Computed values

At the r2SCAN level, Ca2PtCu (P2_1/m) shows a cell volume per atom of 23.1 Å³ per atom.
At the r²SCAN+rVV10 level, Ag5HgCl12 (P-1) shows a cell volume per atom of 24.4 Å³ per atom.
At the r2SCAN level, Cu2HfIn (P63/mmc) shows a cell volume per atom of 16.4 Å³ per atom.
According to r2SCAN, CrNiSb2 (P-3m1) has a cell volume per atom of 19.2 Å³ per atom.
At the r²SCAN+rVV10 level, La2RhBi4 (P-4m2) shows a cell volume per atom of 30.1 Å³ per atom.
According to r2SCAN, CrMnPt6 (P-6m2) has a cell volume per atom of 15.0 Å³ per atom.
According to r2SCAN, LaScAg (P4/nmm) has a cell volume per atom of 27.2 Å³ per atom.
According to r2SCAN, Cs2LiRuH6 (P-3m1) has a cell volume per atom of 17.2 Å³ per atom.
According to r²SCAN+rVV10, Ba3VBS7 (Pnma) has a cell volume per atom of 25.8 Å³ per atom.
At the r²SCAN+rVV10 level, C16H15NO3 (P-1) shows a cell volume per atom of 8.3 Å³ per atom.
According to r²SCAN+U, Pb2CoPuO6 (C2/m) has a cell volume per atom of 14.0 Å³ per atom.
According to r²SCAN+rVV10, K5OIBr2 (Immm) has a cell volume per atom of 33.0 Å³ per atom.
According to r2SCAN, Nb4SnC2As (P-6m2) has a cell volume per atom of 15.2 Å³ per atom.
According to r2SCAN, Sr6Pd3Ga (P2_1/m) has a cell volume per atom of 34.4 Å³ per atom.
According to r²SCAN+rVV10, NbNi2Se3 (P2_1/m) has a cell volume per atom of 19.2 Å³ per atom.
At the r²SCAN+rVV10 level, Fr6SnCl8 (R-3) shows a cell volume per atom of 39.5 Å³ per atom.
At the r²SCAN+U level, MgFeF6 (P-1) shows a cell volume per atom of 12.0 Å³ per atom.
At the r2SCAN level, Sr2ZnIn7 (P-4m2) shows a cell volume per atom of 27.7 Å³ per atom.
According to r²SCAN+rVV10, K2Y2UTe6 (C2/m) has a cell volume per atom of 37.8 Å³ per atom.
According to r2SCAN, ZrMnAs (Pnma) has a cell volume per atom of 16.6 Å³ per atom.
At the r²SCAN+rVV10 level, C12H12O4 (P-1) shows a cell volume per atom of 8.8 Å³ per atom.
According to r2SCAN, Cu5Au2 (C2/m) has a cell volume per atom of 13.3 Å³ per atom.
At the r2SCAN level, CrNi8 (I4/mmm) shows a cell volume per atom of 10.7 Å³ per atom.
At the r²SCAN+U level, Cs4CaPu3O12 (R-3) shows a cell volume per atom of 17.1 Å³ per atom.
At the r2SCAN level, Zr5In3B (P6_3/mcm) shows a cell volume per atom of 20.7 Å³ per atom.
At the r2SCAN level, RhPd2PtSn2 (Pmc21) shows a cell volume per atom of 16.6 Å³ per atom.
At the r2SCAN level, CsRb6Au2O (P1) shows a cell volume per atom of 50.4 Å³ per atom.
According to r2SCAN, Sr3Ag2In4 (C2/m) has a cell volume per atom of 28.6 Å³ per atom.
At the r²SCAN+rVV10 level, Cs2AgCdCl5 (Cmc2_1) shows a cell volume per atom of 30.8 Å³ per atom.
According to r²SCAN+rVV10, CH5O3P (P2_1/c) has a cell volume per atom of 9.2 Å³ per atom.
At the r2SCAN level, TaPtCuZn (F-43m) shows a cell volume per atom of 14.7 Å³ per atom.
At the r2SCAN level, SrCuAsF (P4/nmm) shows a cell volume per atom of 18.1 Å³ per atom.